With GFN1-xTB (tight binding), we obtain for Ti7ZrN4 (space group Amm2, #38) (uniaxial strain ε = +1.6% along [100]) a ΔE vs. the undeformed cell of 2.310 meV atom⁻¹ and a uniaxial normal stress (compression negative) of 3.165 GPa.
Calculations on MnLaSiN (space group P4/nmm, #129) (-3.6% [001] uniaxial strain, lateral dimensions fixed) with LDA yield a ΔE vs. the undeformed cell of 20.42 meV atom⁻¹ and a uniaxial normal stress (compression negative) of -12.71 GPa.
With r2SCAN, we obtain for Ga4CdP4S (space group R3m, #160) (+1.5% (10-10) biaxial strain, out-of-plane dimension fixed) a ΔE vs. the undeformed cell of 5.371 meV atom⁻¹ and a mean in-plane normal stress in the tension-positive convention of 2.852 GPa.
Calculations on Al3LaMg4 (space group P4/mmm, #123) ((100) biaxial strain, ε = -2%) with PET-MAD-S 1.6 (machine-learned potential) yield a ΔE vs. the undeformed cell of 5.255 meV atom⁻¹ and a mean in-plane normal stress in the tension-positive convention of -1.879 GPa.
With r2SCAN, we obtain for α-strontium metasilicate (space group C2/c, #15) ((010) biaxial strain, ε = -1%) a ΔE vs. the undeformed cell of 1.572 meV atom⁻¹ and a mean in-plane normal stress in the tension-positive convention of -1.501 GPa.
With MACE-MPA-0 (machine-learned potential), we obtain for Nb4W2CoNi (space group R-3m) (+2% biaxial strain in the (0001) plane) a ΔE vs. the undeformed cell of 11.38 meV atom⁻¹ and a mean in-plane normal stress in the tension-positive convention of 5.673 GPa.
With PET-MAD-S 1.6 (machine-learned potential), we obtain for Sn2Pb3Si3 (space group Amm2) (+0.75% biaxial strain in the (001) plane) a ΔE vs. the undeformed cell of 0.748 meV atom⁻¹ and a mean in-plane normal stress in the tension-positive convention of 0.508 GPa.
Calculations on bcc niobium ([110]–[001] shear strain: +1.8%) with EAM (force field) yield a ΔE vs. the undeformed cell of 0.588 meV atom⁻¹ and a shearing stress (τ) of 0.578 GPa.
Calculations on Ti5Te4 (space group I4/m, #87) (uniaxial strain ε = -2% along [110]) with r2SCAN yield a ΔE vs. the undeformed cell of 2.804 meV atom⁻¹ and a uniaxial normal stress (compression negative) of -2.058 GPa.
Calculations on Hg3CdS2Te2 (space group R3m, #160) (uniaxial strain ε = +2% along [1-100]) with PBEsol yield a ΔE vs. the undeformed cell of 1.211 meV atom⁻¹ and a uniaxial normal stress (compression negative) of 0.766 GPa.
Calculations on C3H5N3O8 (space group Cmc2_1, #36) ((001) biaxial strain, ε = -1.5%) with rVV10 yield a ΔE vs. the undeformed cell of 0.640 meV atom⁻¹ and a mean in-plane normal stress in the tension-positive convention of -0.611 GPa.
Calculations on SnSi4 (space group I-4m2, #119) (+2% (001) biaxial strain, out-of-plane dimension fixed) with r2SCAN yield a ΔE vs. the undeformed cell of 10.39 meV atom⁻¹ and a mean in-plane normal stress in the tension-positive convention of 3.513 GPa.